1. CePuO4 (R-3m): r2SCAN formation energy from the elements -3.7 eV per atom
2. La5Pd2Al3 (Cmcm): r2SCAN formation energy from the elements -0.6 eV per atom